- trigonal Sn3VSe3Te5 (P3m1), on the lattice of Mo3VSe3Te5: r2SCAN+rVV10 net magnetization 0.08 μB/atom
- cubic NiTaF6 (Fm-3m): r2SCAN+rVV10 net magnetization 0.27 μB/atom
- trigonal Ce2S2Te (P-3m1): PBEsol+SOC net magnetization 0.38 μB/atom
- monoclinic NpSi (P21/m), +1.5% biaxial strain in the (100) plane: PBEsol+SOC net magnetization 0.00 μB/atom
- rhombohedral MgPbMn2Te4 (R3m), on the lattice of MgHgMn2Te4: HSE06 net magnetization 1.25 μB/atom
- B2 TiAu, at 2.5 GPa: AM05 (remark: doubtful) net magnetization 0.00 μB/atom
- rhombohedral La2Fe17 (R-3m), +2% biaxial strain in the (0001) plane, other dimensions held: r2SCAN net magnetization 2.22 μB/atom
- trigonal KFeO6Br (P312), at 5 GPa: SCAN+rVV10 net magnetization 0.22 μB/atom